Simulation summary

Within r2SCAN, an In atom (bonded to 5 O; 2.63 Å from the defect) at interstitial H (charge +1; as a hydroxyl; nearest metals In at 2.6 Å, In at 2.6 Å, Ga at 2.8 Å, Zn at 3.4 Å and In at 3.5 Å) in amorphous InGaZnO4 of low density (4.75 g/cm³) (remark: not checked against measurements; a learned potential made the glass; without the cell's charged background, about 0.2 eV higher per unit of positive charge; with the core hole its sign may differ) is found to have an In 1s binding energy shift in the initial-state approximation, relative to the In mean in the pristine film of 0.05 eV and an In 1s binding energy shift without final-state effects, relative to the same atom in the absence of the defect of 0.01 eV.